Calculated properties

compound  symmetry  theory  remark  result
F-43m AlP(110) on R-3m KNdS2(10-11), fit 3  -  r2SCAN+rVV10 with HSE06 band edges  4f levels left out  VBM of AlP relative to KNdS2 0.967 eV; CBM of AlP relative to KNdS2 0.160 eV
tetragonal Mo3B2(100)/orthorhombic ThS2(001) interface, coincidence cell 2  -  r2SCAN+rVV10  -  shortest distance across the interface 2.38 Å; interface dipole potential step ΔV 0.853 eV
hexagonal V2AlC(0001)/tetragonal AgInSe2(101) interface  -  r2SCAN+rVV10  this method failed a lab check: work of separation  work of interfacial separation 2.94 J/m^2
In0.9375Al0.0625P/In0.5625Ga0.4375As heterostructure on a (001) InP substrate  -  HSE06 with spin–orbit coupling  -  CBM of In0.5625Ga0.4375As relative to In0.9375Al0.0625P -0.413 eV; VBM of In0.9375Al0.0625P relative to In0.5625Ga0.4375As -0.469 eV; computed band gap of In0.9375Al0.0625P 1.48 eV; computed band gap of In0.5625Ga0.4375As 0.601 eV
orthorhombic TiSi(001)/antifluorite Na2O(110) interface  -  r2SCAN+rVV10  this method failed a lab check: work of separation  work of interfacial separation 1.63 J/m^2
Cmcm ZrSi2(010) on P63/mmc MoTe2(0001)  -  r2SCAN+rVV10  -  shortest distance across the interface 2.88 Å; interface dipole potential step ΔV -0.786 eV
cubic TaC(100)/ferroelectric orthorhombic HfO2(100) interface  -  r2SCAN+rVV10  -  shortest distance across the interface 2.08 Å; interface dipole potential step ΔV -0.752 eV
hexagonal Li3As(10-10)/cubic GaN(110) interface  -  r2SCAN+rVV10  -  work of interfacial separation 1.20 J/m^2; shortest distance across the interface 1.89 Å; interface dipole potential step ΔV -1.51 eV
Hf6 N1  P-31m  DFT-r2SCAN  -  heat of formation -0.61 eV per atom
orthorhombic CuTe(001)/defect chalcopyrite ZnIn2Te4(100) interface  -  r2SCAN+rVV10  -  shortest distance across the interface 3.80 Å; interface dipole potential step ΔV -0.121 eV
rock-salt NiO(100) deposited on rock-salt LiF(100)  -  r2SCAN+rVV10 with HSE06 band edges  -  VBM of NiO relative to LiF 3.87 eV; CBM of NiO relative to LiF -3.35 eV
orthorhombic PdGe(011)/hexagonal WC(10-11) interface  -  r2SCAN+rVV10  -  work of interfacial separation 2.89 J/m^2; shortest distance across the interface 2.11 Å; ΔΦ (PdGe relative to WC) 0.378 eV
rhombohedral PtTe(0001)/cubic CoAl(110) interface, coincidence cell 2  -  r2SCAN+rVV10  -  work of interfacial separation 1.54 J/m^2; shortest distance across the interface 2.54 Å; ΔΦ (PtTe relative to CoAl) -0.170 eV
α-Al(100) contact to h-YInO3(10-10)  -  r2SCAN+rVV10 with HSE06 band edges  this method failed a lab check: a barrier's change between two metals on one substrate  n-SBH -0.00641 eV; p-SBH 3.58 eV
cubic C(100)/tetragonal SrWO4(001) interface  -  r2SCAN+rVV10  -  shortest distance across the interface 1.24 Å
Fd-3m LaMg2(111) on Pnma PtSi(100)  -  r2SCAN+rVV10  -  work of interfacial separation 3.17 J/m^2; shortest distance across the interface 2.62 Å; ΔΦ (LaMg2 relative to PtSi) -1.99 eV